First-principles data

Task: estimate the r2SCAN result for a defect pair of C replacing O and Si replacing Hf in monoclinic hafnium dioxide (No. 14) (charge -2, on the O site with 4 Hf at 2.14 to 2.25 Å, atom: Hf with 6 O at 2.05 to 2.27 Å and 1 C at 2.27 Å, 2.3 Å from the defect).
Answer: Hf Bader charge q (ground state) 2.53 e and Δq_Bader(Hf) relative to the pristine bulk -0.12 e